DFT results

| formula | case | functional | remark | 0 K thermochemical threshold energy [eV] |
|---|---|---|---|---|
| gas-phase dissociative ionization e⁻ + Fe(C4H6) → Fe⁺ + 1,3-C4H6 + 2 e⁻ | ligand: butadiene | B2GP-PLYP-D3(BJ)//ωB97X-D3(BJ) | not checked against measurements; a ground state's spin is unsure | 8.43 |